DFT results

| Compound | Case | Theory | Remark | Decadic logarithm of the molecular desorption rate constant in s⁻¹ at 250 °C |
|---|---|---|---|---|
| amorphous SiO2 with 4.1 OH per nm² | MoCl5 adsorbed on a full inhibitor layer of CF3COOH (bound by CF3COOH + OH* → C2O2F3* + H2O; 3.4 per nm²), 1.45 nm² cell | transition-state theory on HSE06-D3(BJ)//r2SCAN+rVV10 | not checked against measurements; one patch of a glass that a learned potential made; the slab has a lower form; with estimated vibrations | 12.7 |